* delafossite AgInO<sub>2</sub>, hole transport: HSE06 with spin–orbit coupling (PF/τ)_max (300 K) 46 ×10¹⁰ W/(m K² s), (PF/τ)_max (600 K) 80 ×10¹⁰ W/(m K² s), (PF/τ)_max (900 K) 100 ×10¹⁰ W/(m K² s)